Calculated properties

Q: What does DFT (PBEsol) give for the P_Al substitutional defect at the coincidence interface between Al3Sc(111) and O-terminated SiO2(0001) (α-quartz) (0.87 nm² of interface per solute atom, surface cell ratio 3:4, relative rotation 30°, residual SiO2 strain 1.7% / 1.7%) (remark: not checked against measurements; an idealized interface, with no sites tried inside the SiO2; the partner has distorted; a lower structure may exist)?
A: The minimum segregation energy over all sites, relative to a substitutional site in bulk Al3Sc (negative if bound) is -1.52 eV.

Task: estimate the DFT (r2SCAN) result for S substituting for Sc at the coincidence interface of Al3Sc(111) with Si-terminated 3C-SiC(111) (substituting on the most open Sc site, one solute atom per 1.16 nm², matched at 4:13 surface cells, rotated by 13.9°, SiC strained by 4.1% and 4.1%) (remark: not checked against measurements; an idealized interface, with no sites tried inside the SiC; the solute relaxes over 1 Å off that site).
Answer: ΔE_seg from a substitutional site in bulk Al3Sc (negative = attractive) -1.94 eV

Task: estimate the RPBE result for Si substituting for Sc at the coincidence interface of Al3Sc(111) with Ta-terminated WC-type TaN(0001) (one solute atom per 0.87 nm², matched at 1:4 surface cells, rotated by 0°, TaN strained by -1.6% and -1.6%) (remark: not checked against measurements; an idealized interface, with no sites tried inside the TaN).
Answer: minimum segregation energy over all sites, relative to a substitutional site in bulk Al3Sc (negative if bound) -0.96 eV

Q: What does DFT (r2SCAN) give for S replacing Al at the coincidence interface between Al3Sc(111) and Ru(0001) (Al-site substitution 3.3 Å from the interfacial plane, one impurity atom per 0.87 nm², supercell of 3:13 surface unit cells, 16.1° in-plane rotation, 2.7% and 2.7% strain applied to Ru) (remark: not checked against measurements; an idealized interface, with no sites tried inside the Ru; the two sides sheared, so it depends on the coverage)?
A: The ΔE_seg from a substitutional site in bulk Al3Sc (negative = attractive) is -0.61 eV.